DD-r²SCAN gives a vanadium-on-magnesium substitution in magnesium oxide MgO (Fm-3m) (net spin 1 μB at charge +2 and 2 μB at charge +1) (remark: such barriers missed their lab check, and real ones can be far lower) a Marcus barrier for hole capture in charge state +1 of 0.19 eV.
DD-r²SCAN predicts that a mercury-on-titanium substitution in rutile TiO₂ (P4₂/mnm) (net spin 1 μB at charge +1 and 0 μB at charge 0) (remark: one charge is never the lowest (negative U); depends on the cell's size; the host also self-traps holes; such barriers missed their lab check, and real ones can be far lower) has a Marcus barrier for hole capture in charge state 0 of 0.00 eV.